Crystal  System  Method  Result
Nb-Ru-Al compound Nb2RuAl3  (10-10)-cut slab, with a thickness of about 13 Å, orientation given in the ordered crystal's own axes  HSE06 hybrid DFT  calculated bandgap energy 0.0 eV
Sc2SiS  (11-20)-cut slab, around 7 Å thick, {110} surface in the parent cubic setting, substitutional Ga on the outermost Sc sites  r2SCAN meta-GGA  E_vac − EF 4.5 eV